Simulation summary

At the r2SCAN meta-GGA level, La2Pd (space group Fd-3m, #227) shows a formation energy per atom of -0.5 eV per atom.

According to r2SCAN meta-GGA, SrMgB2O5 (space group P2_1/c, #14) has a ρ_calc of 3.66 g/cm^3, a decomposition energy (negative if stable) of 3 meV per atom and an E_coh of 6.27 eV per atom.